Computed values

At the r2SCAN meta-GGA level, a neutral missing aluminum atom (site 2 of 2) in orthorhombic VCu$_5$Al$_2$ (space group Pmmm, No. 47) (32-atom supercell, referenced to the pure elements) shows a formation energy of 2.46 eV.
At the r2SCAN meta-GGA level, a neutral Ni vacancy in LaNiGe (space group P63/mmc) (24-atom cell) shows a mean outward shift of the defect site's first shell of neighbours of 0.120 Å and a largest shift of a host atom of 0.120 Å.
At the HSE06 hybrid DFT level, a neutral missing arsenic atom (site 1 of 2) in orthorhombic Sn$_4$As$_3$S (space group Cmmm, No. 65) (32-atom supercell, referenced to the pure elements) (remark: doubtful: it includes the strain energy of another functional's geometry) shows a formation energy of 0.51 eV.
According to r2SCAN meta-GGA, the orthorhombic K$_2$BC$_3$N$_3$ (010) surface (space group Fdd2, No. 43) (6.6 Å thin film) has a surface energy of 0.22 J/m2.